Computed values

When the etch step (*O)SiF3 + HF(g) → *OH + SiF4(g) (HF breaking the last Si-O back bond; once the site has reacted with 2 HF) on (10-10) face of α-quartz SiO2 carrying 7.6 vicinal silanol groups per nm² (computational cell spanning 1.31 nm² in the surface plane) is calculated with transition-state theory on HSE06-D3(BJ)//r2SCAN+rVV10 with a CCSD(T) cluster correction (remark: r2SCAN+rVV10 missed its lab check on barriers), the log10 of the forward rate per vacant site (s⁻¹) from the gas at a reactant partial pressure of 1 Torr and 25 °C is -13.2, the log10 of the forward rate per vacant site (s⁻¹) from the gas at a reactant partial pressure of 1 Torr and 250 °C is -6.7, the log10 of the forward rate per vacant site (s⁻¹) from the gas at a reactant partial pressure of 1 Torr and 600 °C is -3.2, the log10 of the rate constant in s⁻¹ for reaction from the adsorbed state at 25 °C is -11.5, the log10 of the rate constant in s⁻¹ for reaction from the adsorbed state at 250 °C is -1.3 and the log10 of the rate constant in s⁻¹ for reaction from the adsorbed state at 600 °C is 4.1. We ran HISS on an ordinary N atom close to the interface between Si3N4 and the underlying Si(001) (2.3 Å into the amorphous Si3N4 from interface 2, total charge +1, reaction: H in a bond of the channel → H on the interface's N) (remark: one path at one site in one model; not checked against measurements) and found that its ΔE‡ (forward) is 2.54 eV, its reverse activation energy is 2.24 eV and its energy of reaction (final minus initial state) is 0.30 eV. When a Zn atom (neighbours O at 1.93, 2.05 and 2.31 Å; H at 1.60 Å; nearest metal Ga at 2.83 Å; 1.6 Å from the defect) at interstitial H (charge -1; as H on metal; nearest metals Zn at 1.6 Å, Zn at 1.8 Å, Zn at 2.9 Å, In at 3.3 Å and Ga at 3.5 Å) in amorphous InGaZnO_x (In/Ga/Zn molar ratio 1/2/1) is calculated with HSE06 on r2SCAN geometries (remark: such values missed their lab check; a learned potential made the glass; usually not the lowest form at this charge; includes a lasting rearrangement of the glass; the sign means little, as η is near 1), the nuclear quadrupole coupling constant C_Q of ⁶⁷Zn is -29.1 MHz and the asymmetry parameter of the nuclear quadrupole interaction is 0.92. We ran r2SCAN meta-GGA on Sr on Hf's site next to Ta on Hf's site in HfZrO4 (Pc) (an ordered alloy, in its lowest form at each charge) (remark: the spin is unsure; the pair may not be bound; its two charges lie on unlike sites or axes; not checked against measurements) and found that its ε(2-/3-) − Ev is 4.42 eV, its pressure dependence of the (-2/-3) level above EV, d(ET − EV)/dP is 15 meV/GPa and its pressure coefficient of EC − ε(-2/-3) is -2 meV/GPa.